Ca2Pt4Si3Sb in P-4m2
functional: DFT (r2SCAN)
DOS at the Fermi level (SOC included): 0.40 per eV per atom